Simulation summary

| crystal | case | functional | remark | scandium 2p core-electron binding energy minus its value at the same site in the defect-free lattice [eV] | Sc 2p BE shift referenced to the mean over Sc sites in the pristine host [eV] | initial-state component of the scandium 2p XPS chemical shift, referenced to the same crystallographic site in the defect-free host [eV] | core-hole screening component of the scandium 2p XPS chemical shift vs. the same crystallographic site in the defect-free crystal [eV] |
|---|---|---|---|---|---|---|---|
| C-type Sc2O3 | N_{O}-V_{O} complex, charge -1, atom: Sc with 1 N at 2.10 Å and 4 O at 2.12 to 2.20 Å, 2.1 Å from the defect | r²SCAN ΔSCF | such values missed their lab check, which had only other elements | -1.71 | -1.74 | -0.76 | -0.95 |